DFT results

We ran DFT (r2SCAN) on the (001) surface of BaPd2Si2 (Cmcm) (ending in half a plane of Ba over Si) and found that its isotropic surface stress f (tensile positive) is -0.1 N/m.

We ran DFT (r2SCAN) on the (100) surface of TaNi4Pd (F-43m) (ending in half a plane of Pd over 2 Ni) and found that its isotropic surface stress f (tensile positive) is 2.1 N/m.

When the (110) surface of V3Fe (Pm-3n) (ending in half a plane of V over V and Fe) is calculated with DFT (r2SCAN), the isotropic surface stress f (tensile positive) is 0.8 N/m.

We ran r²SCAN+rVV10 on a (100)-oriented CsBiGeS$_{4}$ surface (P2$_{1}$/c) (BiS$_{2}$ termination above S) and found that its isotropic surface stress f (tensile positive) is -0.1 N/m.

When a (010)-oriented Rb$_{2}$TeSe$_{2}$ surface (Cmc2$_{1}$) (Rb termination above Rb and 2 Se) is calculated with r²SCAN+rVV10, the isotropic surface stress f (tensile positive) is 0.1 N/m.

When a (100)-oriented In$_{4}$Se surface (I4/m) (half a plane of Se termination above In) is calculated with r²SCAN+rVV10, the isotropic surface stress f (tensile positive) is 0.3 N/m.

We ran DFT (r2SCAN) on a (001)-oriented KPO$_{2}$F$_{2}$ surface (Pnma) (2 F termination above K) and found that its isotropic surface stress f (tensile positive) is 0.2 N/m.

When a (100)-oriented CaYAuTe$_{3}$ surface (P2$_{1}$/m) (Te termination above Au) is calculated with r²SCAN+rVV10, the isotropic surface stress f (tensile positive) is -0.5 N/m.

When a (10-12)-oriented CaZnSi surface (P6$_{3}$/mmc) (ZnSi termination above 2 Ca) is calculated with DFT (r2SCAN), the isotropic surface stress f (tensile positive) is 0.2 N/m.

We ran DFT (r2SCAN) on a (10-11)-oriented C14 NbMn$_{2}$ surface (half a plane of Mn termination above 2 Mn) and found that its isotropic surface stress f (tensile positive) is 0.8 N/m.

When a (100)-oriented BaDy$_{2}$S$_{4}$ surface (Pnma) (Ba termination above S) is calculated with r²SCAN+rVV10 (remark: 4f levels left out), the isotropic surface stress f (tensile positive) is -0.1 N/m.

When a (100)-oriented Pt$_{5}$InP surface (P4/mmm) (half a plane of Pt$_{2}$In termination above Pt$_{3}$P) is calculated with DFT (r2SCAN), the isotropic surface stress f (tensile positive) is 1.4 N/m.

When a (10-17)-oriented Mg$_{2}$SeS surface (R-3m) (half a plane of S termination above Mg) is calculated with DFT (r2SCAN), the isotropic surface stress f (tensile positive) is 0.7 N/m.

When the (110) surface of Sc5Al (Cmmm) (ending in half a plane of Sc over Sc and Sc) is calculated with DFT (r2SCAN), the isotropic surface stress f (tensile positive) is 1.8 N/m.

When the (101) facet of NdNi2Si2 (I4/mmm, no. 139) (outermost layer Si, subsurface Ni) is calculated with DFT (r2SCAN), the isotropic surface stress f (tensile positive) is 1.3 N/m.

We ran r²SCAN+rVV10 on a (1-10)-oriented Nb$_{2}$S$_{9}$ surface (P-1) (S termination above S and 2 S) and found that its isotropic surface stress f (tensile positive) is 0.1 N/m.